Simulation summary

Na6HgTe3 [P4/nmm] by r2SCAN+rVV10 -> formation enthalpy -0.97 eV/atom
Li2SrGeTe4 [I-42m] by r2SCAN+rVV10 -> formation enthalpy -0.97 eV/atom
Na2Ra3HgAs2S2 [P-3m1] by r2SCANh -> formation enthalpy -1.34 eV/atom
Nb15MnC16 [Im-3m] by DFT (r2SCAN) -> formation enthalpy -0.57 eV/atom
CsAgZrS3 [Cmcm] by DFT (r2SCAN) -> formation enthalpy -1.37 eV/atom
CdAl [P-3m1] by r2SCAN+rVV10 -> formation enthalpy 0.04 eV/atom
CsY2Au6 [P6/mmm] by DFT (r2SCAN) -> formation enthalpy -0.68 eV/atom
Ba4Zr15N20 [P-1] by DFT (r2SCAN) -> formation enthalpy -1.72 eV/atom
BeGa2SiN4 [I-42m] by DFT (r2SCAN) -> formation enthalpy -0.97 eV/atom
Ta2Ag2Al2C [R-3m] by DFT (r2SCAN) -> formation enthalpy -0.30 eV/atom
CsTiNb2W8Si22N44 [Pm] by DFT (r2SCAN) -> formation enthalpy -1.14 eV/atom
BiSc(BO3)2 [R-3] by hybrid DFT (HSE06) -> formation enthalpy -2.52 eV/atom
MgZnTe2 [P3m1] by optB86b-vdW -> formation enthalpy -0.55 eV/atom
ZnHfTeO6 [P312] by DFT (r2SCAN) -> formation enthalpy -1.98 eV/atom
La4NiRu2Si [Pm] by r2SCAN+rVV10 -> formation enthalpy -0.38 eV/atom
TaMoS [P4/nmm] by r2SCAN+rVV10 -> formation enthalpy -0.57 eV/atom